According to r2SCAN with semicore states, an O atom (bonded to 1 In, 1 Ga and 1 Zn at 1.81 to 2.14 Å) in a-InGaZnO (In:Ga:Zn = 1:1:4) (non-defective cell, melt-quench realization 3) (remark: such values missed their lab check; a learned potential made the glass) has a quadrupole coupling C_Q of ¹⁷O of 5.14 MHz. According to r2SCAN+rVV10, monoclinic (P21/c) Hf0.5Zr0.5O2 with Sc on 6.25% of the cation sites and compensating vacancies on 1.56% of the O sites (clamped to the polar phase's (001) plane at -1% biaxial strain, in its own lowest orientation, one quasi-random Hf15Zr15Sc2O63 cell) has a mean Bader charge of Sc of 2.11 e, a mean Bader charge of Hf of 2.71 e, a mean Bader charge of Zr of 2.68 e and a mean Bader charge of O of -1.35 e. According to HSE06 (partly with r2SCAN force constants) + T-matrix and Boltzmann transport, Fe_Si in 4H-carborundum (4H, hexagonal Si site, charge state +1, 1 unpaired electron, defect concentration 1×10²⁰ cm⁻³, free-carrier scattering neglected) (remark: the same calculation in r2SCAN missed its lab check on dopants that give free carriers; the defect's scattering is probably a little low; leaves out scattering by the defect's spin or reorientation; from a small supercell, whose images affect the defect strongly) has a mean phonon-defect scattering rate (2 THz) of 0.22 ns⁻¹, a mean phonon-defect scattering rate (3 THz) of 1.3 ns⁻¹, a mean phonon-defect scattering rate (4 THz) of 5.6 ns⁻¹, a mean phonon-defect scattering rate (6 THz) of 180 ns⁻¹, a mean phonon-defect scattering rate (8 THz) of 120 ns⁻¹ and a mean phonon-defect scattering rate (12 THz) of 91 ns⁻¹. At the PBEsol on HSE06 geometries level, V_N in disilicon dinitride oxide (Cmc2₁) (charge -2, spin 1/2, about C1 symmetry, nucleus: Si with 1 O at 1.69 Å, 2 N at 1.77 to 1.80 Å and 1 Si at 2.37 Å, 2.37 Å from the atom with the most spin) (remark: the isotropic part lacks core polarization) shows an isotropic ²⁹Si hyperfine coupling a of -65.2 MHz and an axial ²⁹Si hyperfine coupling b (A∥ = a + 2b) of -12.0 MHz. At the HSE06 on r2SCAN+rVV10 geometries level, Mg+Si co-substituted AlN in the zinc blende structure (cation site fractions: Mg 4.17%, Si 4.17%) (stress-free, Al₄₄Mg₂Si₂N₄₈ SQS supercell, one configuration) (remark: this method missed its lab check) shows a calculated band gap (counting any defect levels) of 3.57 eV. At the HSE06 + Boltzmann transport with a constant mean free path level, LaRu₂Si₂ (I4/mmm) (r2SCAN-relaxed structure) (remark: not checked against measurements) shows a transverse orbital magnetoresistance Δρ/ρ (averaged over three axes, with field times mean free path at 100 T nm) of 0.58 %, a transverse orbital magnetoresistance Δρ/ρ (averaged over three axes, with field times mean free path at 1000 T nm) of 19 %, a longitudinal orbital magnetoresistance Δρ/ρ (averaged over three axes, with field times mean free path at 100 T nm) of 0.19 % and a longitudinal orbital magnetoresistance Δρ/ρ (averaged over three axes, with field times mean free path at 1000 T nm) of 3.7 %. At the r2SCAN on r2SCAN+rVV10 geometries level, a Hf atom (in Cl3H2HfO3Zr; bonded to 2 O and 3 Cl) of the adsorbed product of the step Zr-O-H* + HfCl4 → Zr-O-HfCl3* + HCl (earlier: ZrCl4 binds at O-H and loses Cl as HCl, then H2O replaces the grafted group's Cl with OH, releasing HCl (three times)) on α-cristobalite SiO₂(101) surface with 4.9 single silanol groups per nm² (0.61 nm⁻² coverage) (remark: the product may have lower forms) shows a Bader charge of Hf (ground state) of 2.45 e, a Bader charge of Hf (with the core hole, counting its charge) of 2.50 e and an adsorbate's gain of Bader electrons with the core hole (which overstates the charge transfer) of 0.11. At the r2SCAN meta-GGA level, lead on the ruthenium sublattice at the γ_us configuration for (10-10) slip by 1/3[-12-10] in ruthenium metal (P6₃/mmc) shows a Bader charge of Pb (on the site nearest the fault plane) of 0.34 e, a distance from Pb to its nearest atom (on the site nearest the fault plane) of 2.609 Å, a Bader charge of Pb (far from the fault) of 0.33 e, a distance from Pb to its nearest atom (far from the fault) of 2.734 Å and a relaxation volume (far from the fault) of 8.4 Å³. At the r2SCAN+rVV10 level, single Au atom on unsupported 1H-phase MoSe₂ monolayer with one substitutional O at an upper-face Se site (at its adsorption site for approach from above) (remark: this method missed its lab check) shows a height above the sheet's mid-plane of 3.59 Å. According to r2SCAN+rVV10, Sn at the coincidence interface of Cu(111) with two sheets of graphene (substituting on the most open Cu site, one solute atom per 0.66 nm², matched at 12:13 surface cells, rotated by 16.1°, graphene strained by -1.5% and -1.5%) (remark: not checked against measurements; an idealized interface, with no sites tried inside the graphene) has a segregation energy from a substitutional site in bulk Cu (negative if bound) of -1.19 eV. According to ωB97M-V//ωB97X-D3(BJ), the gas-phase dissociative ionization e⁻ + CHClI → CHI⁺ + Cl + 2 e⁻ (remark: not checked against measurements) has a thermochemical threshold energy at 0 K of 12.37 eV. According to HSE06 on r2SCAN+rVV10 geometries, a vacuum-separated HfO₂ (101) slab containing 7 cation layers and constructed from the monoclinic structure (space group P21/c) (adsorbate-free) (remark: this method missed its lab check; the k-mesh can miss a band edge) has an ionisation energy (from the bulk band edge, mean of both faces) of 7.01 eV. At the scalar-relativistic CCSD(T) level, an isolated pair of neutral Mg and Br atoms (lowest electronic state found, relative to the separate atoms) (remark: not checked against measurements) shows an interaction energy (1.2 Å apart) of 36.17 eV, an interaction energy (1.3 Å apart) of 24.63 eV, an interaction energy (1.4 Å apart) of 16.17 eV, an interaction energy (1.5 Å apart) of 10.03 eV, an interaction energy (1.6 Å apart) of 5.653 eV and an interaction energy (1.8 Å apart) of 0.535 eV. At the HSE06 hybrid DFT level, normal O site near the interface of an amorphous Al₂O₃ film on amorphous InGaZn₄O₇ (5.1 Å into the amorphous Al2O3 from interface 2, total charge +1, reaction: O-H → H on another O, sought towards the channel's middle) (remark: one path at one site in one model; the products have a lower arrangement; not checked against measurements) shows a reverse barrier of 0.63 eV and a reaction energy (final less initial state) of 0.97 eV. According to r2SCAN+rVV10//rev-vdW-DF2, the sublimation Al2(C12H27O4Si)2(Me)4(s) → Al2(C12H27O4Si)2(Me)4(g) (C12H27O4Si has SMILES CC(C)(C)O[Si]([O-])(OC(C)(C)C)OC(C)(C)C) (molecular crystal, space group Pnn2, 2 formula units per primitive cell) (remark: the same calculation in rev-vdW-DF2 missed its lab check on differences between like compounds) has a static sublimation energy (no vibrations) of 161.0 kJ/mol and a sublimation enthalpy at 298 K (estimated as the static energy minus 2RT) of 156.0 kJ/mol. According to B2GP-PLYP-D3(BJ)//ωB97X-D3(BJ), gaseous Fe(CO)2(NO)2 (name: dicarbonyldinitrosyliron) (remark: not checked against measurements; not a one-electron transition, so may not be a spectrum's first strong band) has an anion vertical detachment energy of 2.67 eV.